Simulation summary

When monoclinic Ag₂Ba₂S₂Se (C2/m) is calculated with MACE-MPA-0+D3(BJ) (machine-learned potential), the volume is 28.1 Å³ per atom.
We ran DFT (r2SCAN) on orthorhombic Ga₄Ni₂ScLu (Amm2) and found that its formation energy is -0.69 eV per atom.
When tetragonal RuBaO₄ (I4₁/amd) (fixed CaRuO₄ cell) is calculated with DFT (LDA), the largest spin moment on one atom is 0.943 μB.
We ran hybrid DFT (HSE06) on cubic BiInRb₂Cl₆ (Fm3̄m) and found that its computed band gap is 1.82 eV.
When tetragonal WZr₈ (I4/mmm) is calculated with DFT (PBEsol), the volume is 21.2 Å³ per atom.
We ran PBEsol+DMFT on monoclinic HfTi₂CrC₂N₂ (Cm) (Cm site ordering, fraction of unlike pairs = 42%) and found that its computed band gap is 0.00 eV.
When rhombohedral RhCuF₆ (R3̄) is calculated with DFT (r2SCAN), the magnetic moment is 0.25 μB per atom.
We ran DFT (PBEsol) on triclinic ordered Mg₁.₅Zn₀.₅PbS₂Se (P1) and found that its electron effective mass is 0.59 electron masses.
We ran PBEsol+DMFT on Co2Se3 (P21/m) and found that its largest lasting moment of a d shell in the paramagnet is 0.165 μB, its largest instantaneous moment of a d shell is 1.368 μB and its mass enhancement of the quasiparticles is 1.279.
When monoclinic ordered CdS₀.₇₅Te₀.₂₅ (C2/m) is calculated with DFT (r2SCAN), the volume is 22.4 Å³ per atom.
We ran PET-OMAD-S (machine-learned potential) on tetragonal ZrCdN₂ (I4₁/amd) (+1.5% uniaxial strain parallel to [001]) and found that its volume is 12.7 Å³ per atom.
We ran AM05 on tetragonal NiCoV₂Si₂ (P4̄m2) (+1% equibiaxial strain in (001), other strain components zero) and found that its density of states within about 0.2 eV of the Fermi level is 1.107 states/eV per atom and its largest spin moment on one atom is 0.001 μB.
We ran N12 on rhombohedral TlKBr₂ (R3̄m) (fixed KTlI₂ cell) and found that its bulk modulus is 5 GPa.
We ran DFT (PBEsol) on In5N2PAs2 (R3m) and found that its density of states within about 0.2 eV of the Fermi level is 0.086 states/eV per atom.
We ran DFT (r2SCAN) on orthorhombic Ga₃Ca₄Ge (Pmm2) (fixed Sr₄Ga₃Ge cell) and found that its mean distance to the nearest neighbour is 2.984 Å and its mean distance from the Ca site to its 7 nearest neighbours is 3.369 Å.
We ran DFT (r2SCAN) on hexagonal PtZr₃Hf₃Sb₂ (P6̄2m) and found that its volume is 21.6 Å³ per atom.